monoclinic HfO2, Sr–F defect pair (Sr_{Hf}–F_{i}) by PBE0 (remark: Sr_Hf–F_i(0) can rearrange into a lower defect; the host may rearrange around Sr_Hf–F_i(0); Sr_Hf–F_i(-1) can rearrange into a lower defect; the host may rearrange around Sr_Hf–F_i(-1); Sr_Hf–F_i can rearrange into a lower defect) => (1-/0) level relative to the valence band maximum 1.05 eV
alpha-SnO, N replacing O (N_{O}), defect formation energy minimized over growth conditions by r²SCAN+rVV10 with HSE06 band edges => E_form (EF at midgap) 1.27 eV
AgAl4Se7 (Pmn21, orthorhombic) by r²SCAN+rVV10 => energy above hull (E_hull) 120 meV per atom, cohesive energy of the solid 3.83 eV atom⁻¹, density 3.85 g/cm³
ZnInGaO4 (R3m), Sn on In's site, in the growth that favours it most by r²SCAN with HSE06 band edges (remark: further charges may be stable) => formation energy at the VBM for charge state +1 -2.81 eV, formation energy at the VBM for charge state 0 0.17 eV
beta-PbO (Pbcm), interstitial Pb by r²SCAN+rVV10 with HSE06 band edges (remark: further charges may be stable) => number of unpaired spins in charge state +4 0.00, number of unpaired spins in charge state +3 1, number of unpaired spins in charge state +2 0.00, number of unpaired spins in charge state +1 1, number of unpaired spins in charge state 0 0.00
LiTiF5 (C2/c, monoclinic), F interstitial (F_{i}), defect formation energy minimized over growth conditions by r²SCAN with HSE06 band edges => formation energy at the VBM for charge state +1 -0.04 eV, formation energy at the VBM for charge state 0 1.74 eV, formation energy at the VBM for charge state -1 3.77 eV
AgCuZnSiTe4 (I-4, tetragonal), (001) surface, Cu (out of AgCu) termination above 2 Te, from the bulk band edges by hybrid DFT (HSE06) => electron affinity χ 3.88 eV
ZrSi2 (Fddd, orthorhombic), (001) surface, ZrSi2 termination above ZrSi2 by DFT (r2SCAN) => mean of the two principal surface stresses (tension positive) 1.8 N/m
Sr2RhSbO6 (P21/c, monoclinic), Sr-on-Rh antisite defect (Sr_{Rh}) by r²SCAN with HSE06 band edges (remark: further charges may be stable) => (1-/0) level relative to the valence band maximum 0.36 eV, (1-/0) level's depth below the conduction band minimum 1.67 eV
A-type La2O3, C replacing O (C_{O}) by hybrid DFT (HSE06) (remark: the host may rearrange around C_O(+2)) => metastable (2+/3+) level relative to the valence band maximum 2.59 eV, metastable (2+/3+) level's depth below the conduction band minimum 2.72 eV, metastable (1+/2+) level relative to the valence band maximum 3.01 eV, metastable (1+/2+) level's depth below the conduction band minimum 2.29 eV
LaBiO4 (C2/c, monoclinic), La-on-Bi antisite defect (La_{Bi}), reservoirs: phases into which the host would decompose by r²SCAN with HSE06 band edges => formation energy at the VBM for charge state +2 -0.04 eV, formation energy at the VBM for charge state +1 1.01 eV, formation energy at the VBM for charge state -1 3.85 eV, formation energy at the VBM for charge state -2 5.24 eV
LiSbS2 (R-3, rhombohedral), (13-44) surface, 0.333333 Li (out of LiSbS2) termination above Li0.666667SbS2 (out of LiSbS2) and LiSbS2 by DFT (r2SCAN) => displacement of surface lithium atoms away from the middle of the slab -0.48 Å